Calculated properties

Crystal & Symmetry & System & Functional & Remark & Result \\
\hline
non-defective In–O bond near the a-Al2O3/In2O3(001) (bixbyite) interface & - & 0.3 Å into the amorphous Al2O3 from interface 1, total charge 0, reaction: In-O + H2 → In-H + H-O & r2SCAN + transition-state theory with a kT/h prefactor & one path at one site in one model; the bonds that change differ from those named; the products have a lower arrangement; not checked against measurements & decadic logarithm of the ZPVE-corrected rate constant of the reverse reaction in s⁻¹ at 125 °C 5.9; decadic logarithm of the ZPVE-corrected rate constant of the reverse reaction in s⁻¹ at 400 °C 9.0 \\
an extra Li atom in amorphous Ta3N5 & - & charge +1, Fermi level at mid-gap, mean over cells' lowest sites & PBEsol on r2SCAN geometries & not checked against measurements; a learned potential made the glass & solution energy relative to bulk Li -2.80 eV; solution energy relative to a free Li atom -4.48 eV \\
SiGe (F-43m) with Ga on 6.25% of the Ge sites (1.5×10²¹ cm⁻³) & - & ordered alloy, periodic array of neutral dopants, at the undoped r2SCAN lattice, no spin-orbit coupling & r²SCAN & not checked against measurements & E_V(doped) − E_V(undoped) with the host cores aligned 0.177 eV; unfolded weight at the valence band edge E_v 96 %; gallium character of the valence band edge 6.0 %; conduction-band shift ΔE_c relative to the undoped crystal, aligned at the host cores 0.105 eV; CBM spectral weight 99 %; Ga character at the bottom of the conduction band 2.4 % \\
gas-phase reaction TiCl4(NMe3) → TiCl4 + NMe3 & - & - & r2SCAN-D4//PBE0-D3(BJ) & not checked against measurements & bond dissociation energy at 298 K (as an enthalpy) 62.9 kJ mol⁻¹ \\
first saddle point along the Si–O bond-breaking path for Si(OH)3-OSi(OH)3 (SiO2 cluster model) + F⁻ in water & - & 1 further explicit water, etchant at 1 mol/L, associative path; at this point: Si-F forms & ωB97M-V/SMD//B3LYP-D4 & - & Wiberg index of the scissile Si–O bond to the leaving group 0.67; q_IAO(central Si) 1.91 e; charge of the departing O atom in the intrinsic atomic orbital basis -1.03 e; Wiberg bond index (WBI) for the incipient Si–F bond 0.27 \\
a-Si3N4 slab terminated by NH2 (4.3 nm⁻²) and NH (4.3 nm⁻²) & - & reaction [C4H7O2]* + HfCl4 → Cl* + [C4H7O2]HfCl3 at a full inhibitor layer of butanoic acid (bound by nPrCOOH + NH2* → C4H7O2* + NH3; 4.3 per nm²), 1.16 nm² supercell & optB88-vdW//r2SCAN+rVV10 & not checked against measurements; its edge-sharing tetrahedra may be unusually reactive; one patch of a glass that a learned potential made; the slab has a lower form & reaction energy from the separated reactants to the adsorbed products 0.49 eV \\
half-monolayer (2×1) phase of O in triply coordinated sites on Mo(110) & - & C atom (in C2H6Ga; bonded to 3 H and Ga; one of 2 alike) of reacted GaMe3 (split into C2H6Ga (on O) and CH3 (on Mo)), θ = 0.89 nm⁻² & r2SCAN+rVV10 & other products may be lower & C-H bond distance 1.09 angstrom; C-Ga bond distance 1.95 angstrom; height z (z = 0 at the top heavy atom of the adsorbate-free surface) 2.3 angstrom \\
MgCl2(10-14) & - & reaction Mg* + Cl* + H2(g) → MgH* + HCl(g) at a top Mg atom (originally bonded to 5 Cl), 1.56 nm² surface cell & rev-vdW-DF2//r2SCAN+rVV10 & not checked against measurements & ΔE_uptake of the ligand 2.12 eV \\
reaction Ru(dmbd)(CO)3* + O* → Ru(CH3C(CH)C(CH2)CH3)(CO)3* + OH* on Ru(0001) & - & dmbd: 2,3-dimethylbutadiene & harmonic transition-state theory on RPBE//rev-vdW-DF2 & a ligand is bound by another atom than usual & log10 of the forward rate constant in s⁻¹ at 200 °C, per site at unit coverages -2.9; log10 of the forward rate constant in s⁻¹ at 300 °C, per site at unit coverages 0.1; log10 of the forward rate constant in s⁻¹ at 400 °C, per site at unit coverages 2.1 \\
Ni2Si & Pnma & stoichiometric crystal & RPBE + transition-state theory with r2SCAN vibrations & the same calculation in r2SCAN missed its lab check on diffusion in compounds; a lower path may exist & Arrhenius activation energy of the b-axis mass-transport diffusion coefficient of complete formula units (not a tracer coefficient) at 300 °C 2.52 eV; base-10 logarithm of the formula-unit diffusion coefficient for net, non-tracer transport along [010], in cm²/s, at 100 °C -35.8; base-10 logarithm of the formula-unit diffusion coefficient for net, non-tracer transport along [010], in cm²/s, at 300 °C -24.0; base-10 logarithm of the formula-unit diffusion coefficient for net, non-tracer transport along [010], in cm²/s, at 400 °C -20.7 \\
Cu2O & Pn-3m & Sb on Cu's site & G0W0@r2SCAN + r2SCAN relaxation energies & spin-orbit coupling matters here, and is left out; a charge may not be stable; not converged with the cell's size; not checked against measurements & E(−/2−) - E_VBM 1.67 eV \\
BF3 adsorbed on α-cristobalite SiO2(101) with 2.4 OSiMe3 and 2.4 OH per nm² & - & coverage 0.61 per nm², intact & r2SCAN+rVV10 & not checked against measurements; distant slab atoms move, so it may depend on the cell's size; one of several forms of this termination & E_slab+ads − E_slab − E_ads,free -0.64 eV \\
bare W(110) & - & bis(ethylcyclopentadienyl)ruthenium adsorbed on a full inhibitor layer of aniline (bound by aniline → C6H6N* + ½ H2; 2.0 per nm²), 1.48 nm² cell & transition-state theory on r2SCAN+rVV10 & not checked against measurements; with estimated vibrations & molecular desorption activation energy from the local Arrhenius slope at 250 °C 1.00 eV; log10(ν_des / s⁻¹) for desorption of the intact molecule at 250 °C 18.2; decadic logarithm of the molecular desorption rate constant in s⁻¹ at 150 °C 6.3; decadic logarithm of the molecular desorption rate constant in s⁻¹ at 250 °C 8.6; decadic logarithm of the molecular desorption rate constant in s⁻¹ at 350 °C 10.1 \\
Ru2Si & Pnma, no. 62 & Si-on-Ru antisite, Wyckoff 4c site of Ru, shortest interatomic distance 2.45 Å (to Si) & r2SCAN + dilute-defect thermodynamics & not checked against measurements & effective E_f of the defect in stoichiometric material at low T 1.04 eV \\
gas-phase reaction Lu(OEt)3 → Lu(OEt)2 + OEt & - & - & ωB97M(2)//PBE0-D3(BJ) & not checked against measurements & bond dissociation energy at 298 K (as an enthalpy) 432.6 kJ mol⁻¹ \\
adsorbate-free m-HfO2(001) & - & etch step CH2F2(g) → CH2F (on 1 Hf and 1 O) + F (on 2 Hf) (CH2F2 breaking its C-F bond), 1.06 nm² surface cell & rev-vdW-DF2//r2SCAN+rVV10 & not checked against measurements; the surface is metastable, as it has a lower form & activation energy from the adsorbed state 0.98 eV; E_TS relative to the separated reactants 0.37 eV; activation energy of the reverse reaction 3.42 eV \\